Simulation summary

compound  case  method  remark  quadrupole coupling C_Q of ¹⁷O [MHz]
low-density non-crystalline InGaZnO4 (mass density 5.24 g/cm³)  O atom (bonded to 2 In and 1 Ga; 3.67 Å from the defect) at an O vacancy holding one H (charge +1; as H on metal; the missing O was bonded to 2 Ga and 1 Zn; nearest metals Ga at 1.7 Å, Zn at 1.8 Å, Ga at 2.8 Å, Zn at 3.4 Å and Ga at 3.7 Å)  LAK on r²SCAN geometries  such values missed their lab check; a learned potential made the glass; the structure isn't a minimum in HSE06; includes a lasting rearrangement of the glass  4.48